Calculated properties

At the ωB97M-V/SMD//B3LYP-D4 with no outer waters and a literature proton hydration energy level, the aqueous half-reaction [Cu(NH3)4(H2O)]³⁺ + H2O + e⁻ ⇌ [Cu(NH3)4(H2O)2]²⁺ (remark: this method missed its lab check; the method's mean absolute error on like measurements is 0.49 V) shows a standard half-cell reduction potential versus SHE of 2.58 V.

At the r2SCAN-D4/SMD//B3LYP-D4 with 12 explicit outer waters level, the aqueous half-reaction [WOF5]⁻ + H⁺ + e⁻ ⇌ [WF5(OH)]⁻ (remark: the method's mean absolute error on like measurements is 0.30 V; a species often fell apart among outer waters) shows a standard half-cell reduction potential versus SHE of -0.82 V.

At the ωB97M-V/SMD//B3LYP-D4 with no outer waters and a literature proton hydration energy level, the aqueous half-reaction [VOCl2(H2O)3] + e⁻ ⇌ [VCl2(OH)2(H2O)2]⁻ (remark: this method missed its lab check; the method's mean absolute error on like measurements is 0.49 V) shows a standard half-cell reduction potential versus SHE of 0.23 V.

According to PBE0-D3(BJ)/SMD//B3LYP-D4 with no outer waters, the aqueous half-reaction [AsO3(C6H5O2)]²⁻ + 2 H⁺ + 2 e⁻ ⇌ [AsO(C6H4O2)(OH)]²⁻ + H2O (ligand, in any protonation state: catecholate) (remark: the same calculation in ωB97M-V/SMD missed its lab check; the method's mean absolute error on like measurements is 0.38 V) has a standard half-cell reduction potential versus SHE of 0.25 V.

At the LC-ωPBE-D3(BJ)/SMD//B3LYP-D4 with no outer waters and a literature proton hydration energy level, the aqueous half-reaction [Ni(NH3)5(H2O)]³⁺ + e⁻ → [Ni(NH3)5(H2O)]²⁺ (remark: the same calculation in ωB97M-V/SMD missed its lab check; the method's mean absolute error on like measurements is 0.44 V) shows a standard half-cell reduction potential versus SHE of 1.57 V.

At the PBE0-D3(BJ)/SMD//B3LYP-D4 with 12 explicit outer waters level, the aqueous half-reaction [As(C6H4O2)(OH)4]⁻ + 2 e⁻ ⇌ [AsO2(C6H4O2)]³⁻ + 2 H2O (ligand, in any protonation state: catecholate) (remark: the method's mean absolute error on like measurements is 0.19 V) shows a standard half-cell reduction potential versus SHE of -0.27 V.

According to ωB97M-V/SMD//B3LYP-D4 with no outer waters and a literature proton hydration energy, the reduction of [PtCl(OH)3(H2O)2] to [PtCl(OH)3]²⁻ in aqueous solution, taking up 2 e⁻ and releasing 2 H2O (remark: this method missed its lab check; the method's mean absolute error on like measurements is 0.49 V) has a standard half-cell reduction potential versus SHE of 0.67 V.

According to ωB97M-V/SMD//B3LYP-D4 with no outer waters and a literature proton hydration energy, the aqueous half-reaction [WOF3(H2O)2] + e⁻ ⇌ [WF3(OH)2(H2O)]⁻ (remark: this method missed its lab check; the method's mean absolute error on like measurements is 0.49 V; a species may have a lower form) has a standard half-cell reduction potential versus SHE of -0.86 V.